DFT results

SnSi2Ge3 (No. 8), -2% biaxial strain in the (001) plane by rVV10 => total energy per atom referenced to zero strain 8.078 meV atom⁻¹, ⟨σ_∥⟩ (tension positive) -2.591 GPa
wurtzite AlP (P63mc), +1.6% biaxial strain in the (0001) plane by AM05 => total energy per atom referenced to zero strain 6.000 meV atom⁻¹, ⟨σ_∥⟩ (tension positive) 2.878 GPa
In2Al2P3As (P-4m2), -1.5% uniaxial strain along [110] by mBEEF => total energy per atom referenced to zero strain 1.298 meV atom⁻¹, longitudinal stress in uniaxial tension (+) or compression (−) -1.116 GPa
Ge2Sn3 (No. 160), +1.5% biaxial strain in the (0001) plane by GGA-PBEsol => total energy per atom referenced to zero strain 4.288 meV atom⁻¹, ⟨σ_∥⟩ (tension positive) 1.523 GPa
SnSiGe2 (No. 25), -2.4% uniaxial strain along [100], other dimensions held by GGA-PBEsol => total energy per atom referenced to zero strain 5.714 meV atom⁻¹, longitudinal stress in uniaxial tension (+) or compression (−) -3.133 GPa
InAl3Ga3P4Sb3 (Cm), -1.5% biaxial strain in the (001) plane by r²SCAN => total energy per atom referenced to zero strain 4.509 meV atom⁻¹, ⟨σ_∥⟩ (tension positive) -2.000 GPa
Sr2Ag2AsPO8 (No. 38), +2% uniaxial strain along [010], other dimensions held by r²SCAN => total energy per atom referenced to zero strain 2.408 meV atom⁻¹, longitudinal stress in uniaxial tension (+) or compression (−) 2.589 GPa
magnesium nitride Mg3N2 (No. 167), -1% uniaxial strain along [0001] by PET-MAD-S 1.6+D3(BJ) (machine-learned potential) => total energy per atom referenced to zero strain 0.666 meV atom⁻¹, longitudinal stress in uniaxial tension (+) or compression (−) -1.793 GPa